With r2SCANh, we obtain for MnV4O10 [C2] a volume of 10 Å³/atom.
Calculations on GeSb2 [P-3m1] with r2SCAN+rVV10, from the Fermi surface yield a mean plasma frequency of 6.40 eV.
With r²SCAN, we obtain for the (100) surface of Cs$_3$TaSb$_8$ [C2] a surface energy of 0.1 J/m2.
With HSE, we obtain for Tl$_2$MgS$_4$ [Fd$\bar{3}$m] a calculated band gap of 1.4 eV.
Calculations on PdPtF$_6$ [R$\bar{3}$] with r²SCAN yield a bulk modulus of 43 GPa.
With a thermal average over PBEsol's bands (fitted to HSE06's, with spin-orbit coupling), we obtain for In$_2$GaAlTe$_4$ [P3m1] (carriers: holes) a holes' conductivity mass on HSE06's bands of 0.353 mₑ.
With r2SCAN+rVV10, we obtain for TcGa2Sn [P21/c] a formation energy of -0.2 eV/atom.
Calculations on the (110) surface of La2RuN3 [Immm] with r2SCAN+rVV10 yield a work function of 3.4 eV.
Calculations on corundum-type Ti2O3 [R-3c] with r²SCAN yield a magnetic moment of 0.0 μB/atom.
With r²SCAN, we obtain for the (011) surface of Cr$_5$C$_4$N [Amm2] (NSP calculation) a surface energy of 3.6 J/m2.
Calculations on TiNb$_3$O$_8$ [P$\bar{4}$m2] with r2SCAN, for the best-conducting or the mean polarisation yield an energy of the lowest plasmon for the best-conducting or the mean polarisation of 2.22 eV.
With r²SCAN, we obtain for Pd$_2$Cu$_3$ [P4/m] a resistivity at 300 K of 3 μΩ cm.
Calculations on Rb$_3$Zn$_4$As$_4$I [P4/mmm] with r²SCAN yield a formation energy of -0.6 eV/atom.
With r²SCAN, we obtain for Ta$_{10}$Ga$_5$GeC$_2$ [Amm2] a formation energy of -0.5 eV/atom.
With r²SCAN, we obtain for Ti5C4H [C2/m] a product of λ and the phonons' mean square energy in r2SCAN, with any correction for spin-orbit coupling of 733 meV² and a logarithmic mean energy of the phonons that couple of 43.8 meV.
Calculations on TaNb$_2$Sn [P4/mmm] with r²SCAN yield a volume of 19 Å³/atom.
With r²SCAN, we obtain for Ta7MnFe8Sb7Te [F-43m] a largest atomic moment of 3.79 μB, a magnetisation of 0.08 T and a lead of parallel spins over the best other order of 15 meV per magnetic atom.
Calculations on ZnSc$_6$S$_4$ [Cmcm] with r²SCAN yield a mean ε2 of the transitions between bands from 800 to 2500 nm of 31.8, a mean absorption of a small sphere in water from 700 to 1350 nm of 7.0 μm² per μm³ and a mean absorption of a small sphere in water from 400 to 700 nm of 31.3 μm² per μm³.
With HSE, we obtain for Cs4In4O7 [C2] a calculated least direct gap of 2.73 eV.
With r2SCAN, from the Fermi surface, we obtain for Nb$_2$O$_3$F$_3$ [I2$_1$3] a mean plasma frequency of 2.24 eV.
With r²SCAN, we obtain for Ba$_2$Pd [I4$_1$/amd] a ratio of the second-greatest to the greatest of the three principal plasma energies of 0.88, a share of sunlight that a flat surface absorbs of 51 %, a transmittance of daylight through a film 10 nm thick of 51 %, a plasmonic quality −ε1/ε2 at 633 nm of 0.41, a reflectance at 633 nm of 48 % and a contrast of the reflectance between polarisations at 633 nm of 17 points.
Calculations on monoclinic Ga2S3 [Cc] with r2SCAN+rVV10 yield a shear modulus of 28 GPa and a Young's modulus of 69 GPa.
With r2SCAN+rVV10, we obtain for CdTe$_3$ [Im$\bar{3}$m] a bulk modulus of 56 GPa.
Calculations on La$_3$InPo$_6$ [Cmc2$_1$] (temperature: 900, bands: hse06, carriers: holes, doping: 19) with phonons at Γ and the response to a field (r2SCAN) yield a static permittivity, as AMSET was given it of 16.8 and a polar phonon's effective energy of 16 meV.